DFT results

Q: What does r²SCAN+U give for SrDy₂CuO₅ (No. 62)?
A: The average Bader volume per Sr atom is 17.5 Å³, the average Bader volume per Dy atom is 12.8 Å³, the average Bader volume per Cu atom is 9.7 Å³ and the average Bader volume per O atom is 13.3 Å³.

Task: estimate the r²SCAN result for Ag₂InGa₂ (No. 12).
Answer: Im ε_inter at ħω = 3 eV 8.0 and Im ε_inter at ħω = 5 eV 3.0

Q: What does r²SCAN give for Eu₂Si₅N₈ (No. 31)?
A: The N 2p electron count per atom (filled states) is 4.5 and the normalized first moment of the occupied N 2p projected density of states about the VBM is -5.94 eV.

Task: estimate the r²SCAN result for rubidium selenate (Rb₂SeO₄) (No. 62).
Answer: ΔE_f -1.55 eV/atom
In the lab, it shows a formation enthalpy of -1114.2 kJ/mol (298 K).

Task: estimate the r²SCAN result for La₃PtAg (No. 12).
Answer: La 5d electron count per atom (filled states) 2.2, centre of gravity of the occupied La 5d states with respect to the Fermi energy -1.64 eV, La 4f electron count per atom (filled states) 0.1, centre of gravity of the occupied La 4f states with respect to the Fermi energy -1.81 eV, Pt 5d electron count per atom (filled states) 8.9 and centre of gravity of the occupied Pt 5d states with respect to the Fermi energy -3.60 eV

Q: What does r²SCAN+rVV10 give for KHgCdCl₅ (No. 15)?
A: The ΔE_f is -1.40 eV/atom.

Task: estimate the r²SCAN result for Ba₂PdAu₇ (No. 115).
Answer: Im ε_inter at ħω = 0.5 eV 54, Im ε_inter at ħω = 0.75 eV 38, Im ε_inter at ħω = 1 eV 43, Im ε_inter at ħω = 1.25 eV 24, Im ε_inter at ħω = 1.5 eV 15 and Im ε_inter at ħω = 2 eV 12

Task: estimate the r²SCAN + spin-orbit coupling result for LaBi₂O₄Br (No. 123).
Answer: energy separation of the spin-split valence bands 0.00 meV, k-linear spin-splitting coefficient of the valence band 0.00 eV Å, spin-splitting energy ΔE (CB) 0.00 meV and spin-splitting parameter α of the conduction band 0.00 eV Å

Q: What does r²SCAN+rVV10 give for Rb₂Au₂PaTe₄ (No. 12)?
A: The average Bader volume per Rb atom is 29.0 Å³, the average Bader volume per Au atom is 28.9 Å³, the average Bader volume per Pa atom is 22.2 Å³ and the average Bader volume per Te atom is 42.9 Å³.

Q: What does r²SCAN give for Rb₂KVH₆ (No. 225)?
A: The magnetic moment at the V site is 1.32 Bohr magnetons.

Q: What does r²SCAN+rVV10 give for Cd₂Sn₂Sb₃As (No. 5)?
A: The N(E_F) is 0.002 per eV per atom.

Q: What does r²SCAN give for LuCm3V4O16 (C222)?
A: The abs(m_s) on Cm (SOC) is 6.23 Bohr magnetons and the net spin magnetic moment including spin–orbit interaction is 6.83 μB per formula unit.